rhombohedral VMnRu4Si2 [R-3m, no. 166] | r²SCAN | absorptive part ε2 of the interband dielectric function averaged from 800 to 2500 nm 14
monoclinic Pd3PtZn [C2/c, no. 15] | r²SCAN | absorptive part ε2 of the interband dielectric function averaged from 800 to 2500 nm 60